DFT (PBEsol) predicts that antiperovskite SnCo3C (+2.4% biaxial strain in (001), no Poisson relaxation) has a net magnetic moment μ of 0.38 Bohr magnetons per atom.
DFT (PBEsol) predicts that rhombohedral Zr3CN (space group R-3) (-2% equibiaxial strain in (0001)) has an average volume per atom of 14.2 A^3/atom.